intermetallic Hf2Mn3Ga in R-3m, #166, biaxially strained by +1% in the (0001) plane by LDA → density of electronic states g(E) within roughly 0.2 eV on either side of the Fermi level 1.049 states/eV per atom, energy relative to the unstrained structure 3.049 meV atom⁻¹, mean in-plane normal stress in the tension-positive convention 3.748 GPa
intermetallic V2AgGa in P4/mmm, #123 by PBEsol+SOC → density of electronic states g(E) within roughly 0.2 eV on either side of the Fermi level 0.978 states/eV per atom, ⟨vF⟩ 3.005 10⁵ m/s
palladium copper antimonide (PdCuSb2) in P-3m1, #164 by LDA → density of electronic states g(E) within roughly 0.2 eV on either side of the Fermi level 0.395 states/eV per atom, ⟨vF⟩ 7.759 10⁵ m/s
ordered W1.5Mo1.5Al in Pmm2, #25 by PBEsol → density of electronic states g(E) within roughly 0.2 eV on either side of the Fermi level 0.435 states/eV per atom, Voigt–Reuss–Hill shear modulus 140.5 GPa, aggregate Young's modulus Y (VRH) 355.9 GPa, polycrystalline Poisson's ratio ν (Hill average) 0.267, polycrystalline longitudinal sound velocity 5.983 km/s, S-wave velocity of the polycrystalline material 3.375 km/s
yttrium titanium nitride (YTi2N3) in P-3m1, #164, fixed YHf2N3 cell by vdW-DF2 → density of electronic states g(E) within roughly 0.2 eV on either side of the Fermi level 0.450 states/eV per atom
calcium rhodium nickel silicide (CaRhNiSi2) in I-4m2, #119, uniaxial strain ∥ [110]: +1.2% by HSEsol → density of electronic states g(E) within roughly 0.2 eV on either side of the Fermi level 0.426 states/eV per atom, energy relative to the unstrained structure 0.853 meV atom⁻¹, uniaxial stress (tension positive) 1.524 GPa
intermetallic TaAu in P4/nmm, #129, uniaxial strain ∥ [100]: +1.2% by AM05 → density of electronic states g(E) within roughly 0.2 eV on either side of the Fermi level 0.769 states/eV per atom, ⟨vF⟩ 5.139 10⁵ m/s
intermetallic ZnAl3 in I4/mmm, #139 by WC → density of electronic states g(E) within roughly 0.2 eV on either side of the Fermi level 0.370 states/eV per atom, ⟨vF⟩ 14.36 10⁵ m/s
TaNi6In in P-6m2 by r2SCAN → density of electronic states g(E) within roughly 0.2 eV on either side of the Fermi level 0.417 states/eV per atom
intermetallic TaCo5 in Cmmm, #65 by r2SCAN+rVV10 → density of electronic states g(E) within roughly 0.2 eV on either side of the Fermi level 0.623 states/eV per atom, degree of spin polarisation around EF -63.32 %, largest local spin magnetic moment μ_spin 1.739 μ_B
intermetallic Ca3Al4Ga2 in P-62m, #189 by HISS (remark: doubtful) → density of electronic states g(E) within roughly 0.2 eV on either side of the Fermi level 0.258 states/eV per atom
NbRuPtPd in Pmmm by HSE06 → density of electronic states g(E) within roughly 0.2 eV on either side of the Fermi level 0.535 states/eV per atom, ⟨vF⟩ 4.392 10⁵ m/s
ordered Sn0.5Ge0.25Si0.25 in P3m1, #156, biaxially strained by -0.75% in the (11-20) plane by HSE06 → density of electronic states g(E) within roughly 0.2 eV on either side of the Fermi level 0.140 states/eV per atom
intermetallic MnRh2Ga in Fm-3m, #225, uniaxial strain ∥ [001]: +0.75% by HSEsol → density of electronic states g(E) within roughly 0.2 eV on either side of the Fermi level 0.282 states/eV per atom, degree of spin polarisation around EF 12.77 %, largest local spin magnetic moment μ_spin 4.162 μ_B, energy relative to the unstrained structure 0.458 meV atom⁻¹, uniaxial stress (tension positive) 1.510 GPa
WVCSi in Pmm2, #25 by r2SCAN → density of electronic states g(E) within roughly 0.2 eV on either side of the Fermi level 0.532 states/eV per atom, ⟨vF⟩ 2.874 10⁵ m/s, directionally averaged bare plasma frequency 3.443 eV, product of resistivity and electron mean free path, averaged over directions 15.46 10⁻¹⁶ Ω m²
intermetallic Sc3RhZn2 in P4/mmm, #123 by LDA → density of electronic states g(E) within roughly 0.2 eV on either side of the Fermi level 0.776 states/eV per atom
ordered Zr0.5Hf0.5NbN2 in P3m1, #156 by PBEsol → density of electronic states g(E) within roughly 0.2 eV on either side of the Fermi level 0.311 states/eV per atom, Voigt–Reuss–Hill shear modulus 169.0 GPa, aggregate Young's modulus Y (VRH) 427.4 GPa, C11 544.3 GPa, C12 168.5 GPa, C13 181.2 GPa
face-centered cubic Pt, uniaxial strain ∥ [111]: +1% by WC → density of electronic states g(E) within roughly 0.2 eV on either side of the Fermi level 1.830 states/eV per atom, ⟨vF⟩ 4.200 10⁵ m/s, directionally averaged bare plasma frequency 8.787 eV, intraband plasma frequency ωp (E ∥ ab) 8.898 eV, c-axis Drude plasma frequency 8.561 eV, product of resistivity and electron mean free path, averaged over directions 3.492 10⁻¹⁶ Ω m² [observed: unstrained Pt (Fm-3m): plasma energy 6.6 eV (300 K, infrared Drude fit); unstrained Pt (fcc, Fm-3m): plasma energy 5.15 eV (optical)]
titanium niobium nitride (Ti2NbN3) in I4/mmm, #139 by LAK → density of electronic states g(E) within roughly 0.2 eV on either side of the Fermi level 0.427 states/eV per atom
ordered TiCuIn0.5Ga0.5 in P-6m2, #187, fixed Ti2Pd2InGa cell by rVV10 → density of electronic states g(E) within roughly 0.2 eV on either side of the Fermi level 0.889 states/eV per atom
beta-Nb2N in P-31m by LDA → density of electronic states g(E) within roughly 0.2 eV on either side of the Fermi level 0.404 states/eV per atom
intermetallic Au4AgSn3 in Pmm2, #25, uniaxial strain ∥ [001]: -2% by optB88-vdW (remark: doubtful: it relaxed to a cell whose proportions differ from the given one's by over 8%) → density of electronic states g(E) within roughly 0.2 eV on either side of the Fermi level 0.369 states/eV per atom, energy relative to the unstrained structure 0.102 meV atom⁻¹, uniaxial stress (tension positive) -0.231 GPa
Ti3Te5Se in R3 by BEEF-vdW → density of electronic states g(E) within roughly 0.2 eV on either side of the Fermi level 0.476 states/eV per atom
intermetallic ScRhAu2 in P4/mmm, #123, uniaxial [110] strain of +3%, laterally clamped by PBEsol → density of electronic states g(E) within roughly 0.2 eV on either side of the Fermi level 0.138 states/eV per atom, energy relative to the unstrained structure 9.628 meV atom⁻¹, uniaxial stress (tension positive) 6.118 GPa
lithium thallium molybdenum fluoride (LiTlMoF6) in P312, #149 by mTASK → density of electronic states g(E) within roughly 0.2 eV on either side of the Fermi level 0.609 states/eV per atom, degree of spin polarisation around EF 100 %, largest local spin magnetic moment μ_spin 1.888 μ_B
intermetallic Mg2Zr3Cu in P4/mmm, #123 by r2SCAN+SOC → density of electronic states g(E) within roughly 0.2 eV on either side of the Fermi level 1.056 states/eV per atom
Ta2AlC MAX phase by LDA → density of electronic states g(E) within roughly 0.2 eV on either side of the Fermi level 0.348 states/eV per atom
Ga2AlAsSb2 in P3m1, #156 by optB88-vdW → density of electronic states g(E) within roughly 0.2 eV on either side of the Fermi level 0.047 states/eV per atom
palladium tungsten phosphide (PdWP2) in P63/mmc, #194, fixed NiWP2 cell by LDA → density of electronic states g(E) within roughly 0.2 eV on either side of the Fermi level 0.233 states/eV per atom
HfZn3Ga3 in R-3m by r2SCAN → density of electronic states g(E) within roughly 0.2 eV on either side of the Fermi level 0.271 states/eV per atom
quaternary Heusler MnCoNiSn in F-43m, #216, biaxially strained by +0.5% in the (001) plane by HSE06 → density of electronic states g(E) within roughly 0.2 eV on either side of the Fermi level 0.166 states/eV per atom, degree of spin polarisation around EF 48.56 %, largest local spin magnetic moment μ_spin 4.128 μ_B, energy relative to the unstrained structure 0.323 meV atom⁻¹, mean in-plane normal stress in the tension-positive convention 0.803 GPa
intermetallic TiTaMo2 in F-43m, #216 by PBEsol → density of electronic states g(E) within roughly 0.2 eV on either side of the Fermi level 1.072 states/eV per atom, ⟨vF⟩ 5.333 10⁵ m/s, Voigt–Reuss–Hill shear modulus 68.76 GPa, aggregate Young's modulus Y (VRH) 186.5 GPa, C11 334.0 GPa, C12 157.9 GPa